r2SCAN predicts that ScLu₂YO₆ [R3, No. 146] (-1% biaxial strain in the (11-20) plane) has an a-axis lattice constant of 5.619 Å, a lattice parameter c of 15.31 Å, a crystallographic density D_x of 6.845 g/cm³, an average nearest-neighbor distance of 2.141 Å, a smallest first-neighbour distance of yttrium of 2.175 Å and a longest Y–X distance (X = first-shell neighbor) of 2.445 Å.
PBEsol gives Ge₂HfSnO₆ [I4mm, No. 107] (at 6 GPa) an a-axis lattice constant of 5.596 Å, a lattice parameter c of 8.172 Å, a crystallographic density D_x of 6.987 g/cm³, an average nearest-neighbor distance of 2.035 Å and an average distance from the Ge site to its 4 nearest neighbors of 2.289 Å.
PBE predicts that NiAs-type FeO has an a-axis lattice constant of 2.850 Å, a lattice parameter c of 5.477 Å, a crystallographic density D_x of 6.193 g/cm³, an average nearest-neighbor distance of 2.141 Å, a smallest first-neighbour distance of iron of 2.141 Å and a longest Fe–X distance (X = first-shell neighbor) of 2.141 Å. In the lab, FeO (cubic, Fm-3m) shows a density of 5700 kg/m³ (298 K).
PBE gives NbTiSr₂O₆ [P4/mmm, No. 123] (+3% biaxial strain in the (001) plane) an a-axis lattice constant of 4.127 Å, a lattice parameter c of 7.883 Å, a crystallographic density D_x of 5.095 g/cm³, an average nearest-neighbor distance of 2.167 Å, a smallest first-neighbour distance of niobium of 1.980 Å and a longest Nb–X distance (X = first-shell neighbor) of 2.064 Å.
r2SCAN gives BaHfGe2Cl [Cc] (-1.2% uniaxial strain along [100]) an a-axis lattice constant of 16.21 Å, a b-axis length of 5.406 Å, a lattice parameter c of 6.159 Å, a crystallographic density D_x of 6.258 g/cm³, an average nearest-neighbor distance of 2.703 Å and a smallest first-neighbour distance of chlorine of 2.618 Å.
PBEsol gives Ni₄CoSi₁₀ [R3̄m, No. 166] (at 3 GPa) an a-axis lattice constant of 3.771 Å, a lattice parameter c of 46.17 Å, a crystallographic density D_x of 5.034 g/cm³, an average nearest-neighbor distance of 2.290 Å, a smallest first-neighbour distance of silicon of 2.251 Å and a longest Si–X distance (X = first-shell neighbor) of 2.660 Å.
PBEsol gives Ti₂HfSr₃O₉ [P4/mmm, No. 123] (at 7.5 GPa) an a-axis lattice constant of 3.930 Å, a lattice parameter c of 11.70 Å, a crystallographic density D_x of 6.261 g/cm³, an average nearest-neighbor distance of 2.094 Å, a smallest first-neighbour distance of oxygen of 1.894 Å and a longest O–X distance (X = first-shell neighbor) of 2.047 Å.
PBE gives Ti₂PbSrO₆ [Pmm2, No. 25] an a-axis lattice constant of 3.820 Å, a b-axis length of 7.680 Å, a lattice parameter c of 4.736 Å, a crystallographic density D_x of 5.815 g/cm³, an average nearest-neighbor distance of 1.996 Å and a smallest first-neighbour distance of titanium of 1.758 Å.
r2SCAN gives defect chalcopyrite Ga₂HgSe₄ (+2% biaxial strain in the (001) plane) an a-axis lattice constant of 5.928 Å, a lattice parameter c of 10.60 Å, a crystallographic density D_x of 5.851 g/cm³, an average nearest-neighbor distance of 2.465 Å, a smallest first-neighbour distance of gallium of 2.426 Å and a longest Ga–X distance (X = first-shell neighbor) of 2.429 Å. In experiments on unstrained Ga2HgSe4 (defect chalcopyrite, I-4), a = 5.715, c = 10.78 Å (298 K) and the density is 6.18 g/cm³.
PBE predicts that GaInPAs [Pmn2₁, No. 31] (+2% biaxial strain in the (001) plane) has an a-axis lattice constant of 4.222 Å, a b-axis length of 8.434 Å, a lattice parameter c of 5.736 Å, a crystallographic density D_x of 4.722 g/cm³, an average nearest-neighbor distance of 2.473 Å and a smallest first-neighbour distance of arsenic of 2.510 Å.
PBE predicts that Ni₃PdFe₃Mn [P4mm, No. 99] (+1% uniaxial strain along [110]) has an a-axis lattice constant of 2.628 Å, a lattice parameter c of 14.21 Å, a crystallographic density D_x of 8.545 g/cm³, an average nearest-neighbor distance of 2.527 Å, a smallest first-neighbour distance of palladium of 2.628 Å and a longest Pd–X distance (X = first-shell neighbor) of 2.745 Å.
PBEsol predicts that NaAu2 [Fd-3m] has an a-axis lattice constant of 7.841 Å, a crystallographic density D_x of 11.49 g/cm³, an average nearest-neighbor distance of 2.932 Å, a smallest first-neighbour distance of gold of 2.772 Å and a longest Au–X distance (X = first-shell neighbor) of 2.772 Å. Experiment gives it a = 7.81 Å (Cu2Mg type (C15)).
PBE+D3(BJ) gives In4Te2SeS [P3m1] an a-axis lattice constant of 4.149 Å, a lattice parameter c of 16.83 Å, a crystallographic density D_x of 5.463 g/cm³, an average nearest-neighbor distance of 2.728 Å, a smallest first-neighbour distance of sulfur of 2.609 Å and a longest S–X distance (X = first-shell neighbor) of 2.609 Å.
PBE gives CdLi₂SiS₄ [I4̄, No. 82] an a-axis lattice constant of 5.650 Å, a lattice parameter c of 10.65 Å, a crystallographic density D_x of 2.759 g/cm³, an average nearest-neighbor distance of 2.280 Å, a smallest first-neighbour distance of sulfur of 2.150 Å and a longest S–X distance (X = first-shell neighbor) of 2.552 Å. Measurements on CdLi2SiS4 (orthorhombic, Pmn21) find a density of 2.88 g/cm³ (X-ray density).
r2SCAN predicts that Pb2ZrSnO6 [Amm2] has an a-axis lattice constant of 8.205 Å, a b-axis length of 5.858 Å, a lattice parameter c of 5.937 Å, a crystallographic density D_x of 8.384 g/cm³, an average nearest-neighbor distance of 2.105 Å and a longest O–X distance (X = first-shell neighbor) of 2.173 Å.
PBEsol predicts that NbHf₂TiSi₄ [Pmmm, No. 47] has an a-axis lattice constant of 3.709 Å, a b-axis length of 4.539 Å, a lattice parameter c of 7.550 Å, a crystallographic density D_x of 7.971 g/cm³, an average nearest-neighbor distance of 2.619 Å and a smallest first-neighbour distance of titanium of 2.579 Å.
PBE predicts that Ga₂Sc₃N₅ [I4/mmm, No. 139] (+2.4% biaxial strain in the (001) plane) has an a-axis lattice constant of 3.216 Å, a lattice parameter c of 21.73 Å, a crystallographic density D_x of 5.087 g/cm³, an average nearest-neighbor distance of 2.140 Å, a smallest first-neighbour distance of scandium of 2.133 Å and a longest Sc–X distance (X = first-shell neighbor) of 2.274 Å.
PBEsol predicts that Ba3ZrSn2O9 [P4/mmm] (+0.5% uniaxial strain along [001]) has an a-axis lattice constant of 4.158 Å, a lattice parameter c of 12.47 Å, a crystallographic density D_x of 6.813 g/cm³, an average nearest-neighbor distance of 2.244 Å, a smallest first-neighbour distance of tin of 2.065 Å and a longest Sn–X distance (X = first-shell neighbor) of 2.079 Å.
PBEsol gives Nb₂Zr₄CN₅ [Pm, No. 6] (-2% biaxial strain in the (100) plane) an a-axis lattice constant of 5.631 Å, a b-axis length of 3.126 Å, a lattice parameter c of 7.634 Å, a crystallographic density D_x of 7.819 g/cm³, an average nearest-neighbor distance of 2.213 Å and a smallest first-neighbour distance of niobium of 2.197 Å.
PBEsol gives NiFeMnO₄ [Imma, No. 74] (at 5 GPa) an a-axis lattice constant of 5.767 Å, a b-axis length of 5.779 Å, a lattice parameter c of 8.072 Å, a crystallographic density D_x of 5.764 g/cm³, an average nearest-neighbor distance of 1.895 Å and a smallest first-neighbour distance of iron of 1.864 Å.
PBE gives MnReYbSb₂ [P3m1, No. 156] (+1.5% uniaxial strain along [0001]) an a-axis lattice constant of 3.950 Å, a lattice parameter c of 8.564 Å, a crystallographic density D_x of 9.440 g/cm³, an average nearest-neighbor distance of 2.739 Å, a smallest first-neighbour distance of antimony of 2.662 Å and a longest Sb–X distance (X = first-shell neighbor) of 2.745 Å.
PBEsol gives monoclinic AlGaO₃ (+1.6% uniaxial strain along [100]) an a-axis lattice constant of 12.30 Å, a b-axis length of 2.983 Å, a lattice parameter c of 5.687 Å, a crystallographic density D_x of 4.737 g/cm³, an average nearest-neighbor distance of 1.808 Å and a smallest first-neighbour distance of oxygen of 1.765 Å.
PBEsol predicts that Ti₆CN₅ [P2/m, No. 10] (+2.4% biaxial strain in the (001) plane) has an a-axis lattice constant of 5.297 Å, a b-axis length of 3.054 Å, a lattice parameter c of 7.201 Å, a crystallographic density D_x of 5.264 g/cm³, an average nearest-neighbor distance of 2.124 Å and a smallest first-neighbour distance of nitrogen of 2.121 Å.
PBEsol gives PbSi₃Ge₄ [P3m1, No. 156] (-1.5% biaxial strain in the (0001) plane) an a-axis lattice constant of 3.951 Å, a lattice parameter c of 27.12 Å, a crystallographic density D_x of 5.271 g/cm³, an average nearest-neighbor distance of 2.427 Å, a smallest first-neighbour distance of germanium of 2.386 Å and a longest Ge–X distance (X = first-shell neighbor) of 2.724 Å.
PBEsol predicts that SnSi₅ [Imm2, No. 44] (at 2 GPa) has an a-axis lattice constant of 3.932 Å, a b-axis length of 11.80 Å, a lattice parameter c of 5.585 Å, a crystallographic density D_x of 3.321 g/cm³, an average nearest-neighbor distance of 2.368 Å and an average distance from the Sn site to its 4 nearest neighbors of 2.551 Å.
PBE gives TiMoN2 [P-6m2] an a-axis lattice constant of 2.868 Å, a lattice parameter c of 5.582 Å, a crystallographic density D_x of 7.173 g/cm³ and an average nearest-neighbor distance of 2.156 Å.
PBEsol gives Al₃Ga₂PAs₄ [I4̄m2, No. 119] an a-axis lattice constant of 3.989 Å, a lattice parameter c of 28.07 Å, a crystallographic density D_x of 4.098 g/cm³ and an average nearest-neighbor distance of 2.433 Å.
PBEsol gives Sc2ZnSiO6 [P-6m2] an a-axis lattice constant of 3.293 Å, a lattice parameter c of 11.58 Å, a crystallographic density D_x of 4.266 g/cm³ and an average nearest-neighbor distance of 1.869 Å.
PBE predicts that NiPtSi [F4̄3m, No. 216] (at 10 GPa) has an a-axis lattice constant of 5.521 Å, a crystallographic density D_x of 11.12 g/cm³, an average nearest-neighbor distance of 2.391 Å, a smallest first-neighbour distance of silicon of 2.391 Å, a longest Si–X distance (X = first-shell neighbor) of 2.391 Å and a volumetric strain of -4.999 %.
PBE gives Sc4InN5 [Immm] (+0.8% biaxial strain in the (010) plane) an a-axis lattice constant of 3.256 Å, a b-axis length of 4.534 Å, a lattice parameter c of 16.21 Å, a crystallographic density D_x of 5.059 g/cm³, an average nearest-neighbor distance of 2.254 Å and a smallest first-neighbour distance of indium of 2.267 Å.
PBEsol gives Cs6CoZnCl10 [I-42m] (at 4.5 GPa) an a-axis lattice constant of 8.501 Å, a lattice parameter c of 13.62 Å, a crystallographic density D_x of 4.305 g/cm³, an average nearest-neighbor distance of 2.670 Å, a smallest first-neighbour distance of cesium of 3.180 Å and a longest Cs–X distance (X = first-shell neighbor) of 3.469 Å.
PBEsol gives ZrPbO₃ [Pnma, No. 62] an a-axis lattice constant of 5.831 Å, a b-axis length of 8.224 Å, a lattice parameter c of 5.811 Å, a crystallographic density D_x of 8.257 g/cm³, an average nearest-neighbor distance of 2.186 Å and a smallest first-neighbour distance of zirconium of 2.099 Å. When ZrPbO3 (Pbam) is measured, the density is 8.3 g/cm³.